DFT results

[GGA-PBEsol] Al3PAsSb (space group Cm): mean Al-site bond distance (CN = 4) = 2.501 angstrom